DFT results

ScZrSi (P4/nmm) by DFT-r2SCAN => quadrupole coupling size (Zr) 19.8 MHz, highest NQR line (Zr) 5.94 MHz, field gradient Vzz (Si) -1.21 ×10²¹ V/m², field gradient's asymmetry (Si) 0.00
C$_8$H$_8$Br$_2$O$_2$ (P2$_1$/c) by r²SCAN+rVV10 => quadrupole coupling size (Br) 566 MHz, highest NQR line (Br) 284 MHz